Computed values

reaction Ru(C6H6)* → Ru(cyclo[CCHCHCHCHCH])* + H* on Ru/Si-terminated CsCl-type RuSi(110) precovered with 14.4 Si per nm², 0.97 nm² cell | RPBE//rev-vdW-DF2 (remark: the surface itself rearranges; the barrier may be too low, as DFT didn't follow the whole path; it binds differently on the clean surface) | change in transition-state energy from the clean surface, with both energies relative to the gas -0.69 eV
the reaction Sc(MeCp)3* → Sc(cyclo[C(CH2)CHCHCHCH])(MeCp)2* + H* on Al/Sc-terminated Al3Sc(111) precovered with 15.3 Al per nm², 2.03 nm² cell | RPBE//rev-vdW-DF2 (remark: the surface itself rearranges; it binds differently on the clean surface) | change in transition-state energy from the clean surface, with both energies relative to the gas 0.07 eV